Computed values

DFT-r2SCAN run on non-crystalline InGaZnO₄ formed by cooling at 270 kelvin per picosecond, O atom (bonded to 2 In, 1 Ga and 1 Zn; 2.60 Å from the defect) at interstitial H (charge +1; as a hydroxyl; nearest metals In at 2.5 Å, Zn at 2.5 Å, Zn at 2.7 Å, Zn at 2.7 Å and In at 2.7 Å) (remark: such values missed their lab check; a learned potential made the glass) finished: ¹⁷O QCC (C_Q) = -1.26 MHz, EFG tensor asymmetry = 0.19